First-principles data

At the PET-OMAD-S (machine-learned potential) level, Ru3GaGe2 in #191 (P6/mmm chemical order, 30% hetero-pairs) (remark: doubtful: a label or description may not fit the structure that was computed) shows a relative energy vs. the P6/mmm ordering with 60% heteroatomic pairs of 73.25 meV/atom.